Calculated properties

compound  system  functional  remark  result
clean (111) surface of copper  tricarbonyl(trimethylenemethane)ruthenium adsorbed on a full inhibitor layer of butyltrihydroxysilane (bound by Si(nBu)(OH)3 → SiC4H11O3* + ½ H2; 5.4 per nm²), less one molecule per cell,, 1.48 nm² supercell  transition-state theory on optB88-vdW//r2SCAN+rVV10  not checked against measurements; the reference layer relaxed to a lower form; with estimated vibrations  log10 of the molecular desorption rate constant in s⁻¹ at 150 °C 12.5
methylated amorphous SiO2 (a model of SiOCH), with 2.8 Si-CH3 and 1.4 OH per nm², carrying the product of O-H* + Mo(cht)(CO)3 → O-Mo(CO)3(cht·H)*  H2 adsorbed, 1.45 nm² supercell  transition-state theory on ωB97M-V//r2SCAN+rVV10  not checked against measurements; one patch of a glass that a learned potential made; the precursor's own reaction is doubtful; the slab may have a lower form  log10 of the molecular desorption rate constant in s⁻¹ at 250 °C 12.9; log10 of the molecular desorption rate constant in s⁻¹ at 350 °C 12.9; log10 of the molecular desorption rate constant in s⁻¹ at 450 °C 12.9